We ran ωB97M-V/SMD//B3LYP-D4 on the intermediate in the aqueous cleavage of the Si-Br bond of Si(SiH3)3-Br (a cluster model of silicon after a halogen's etch) by water (helped by HF) (3 further explicit waters, etchant at 1 mol/L, associative path; at this point: adduct) and found that its WBI(Si–Br_leaving) is 0.29, its IAO charge on the central Si atom is 0.32 e, its IAO charge on the leaving Br is -0.67 e and its WBI of the newly formed Si–O bond is 0.45.
When the intermediate in the aqueous cleavage of the Si-Br bond of Si(SiH3)3-Br (a cluster model of silicon after a halogen's etch) by NH3 (3 further explicit waters, etchant at 1 mol/L, associative path; at this point: adduct) is calculated with ωB97M-V/SMD//B3LYP-D4, the WBI(Si–Br_leaving) is 0.20, the IAO charge on the central Si atom is 0.27 e, the IAO charge on the leaving Br is -0.68 e and the WBI of the newly formed Si–N bond is 0.56.
When the second transition state in the aqueous cleavage of the Si-Br bond of SiH(SiH3)2-Br (a cluster model of silicon after a halogen's etch) by acid hydrolysis with H3O⁺ (3 further explicit waters, etchant at 1 mol/L, associative path; at this point: Si-Br breaks and H transfer) is calculated with ωB97M-V/SMD//B3LYP-D4, the WBI(Si–Br_leaving) is 0.19, the IAO charge on the central Si atom is 0.56 e and the IAO charge on the leaving Br is -0.66 e.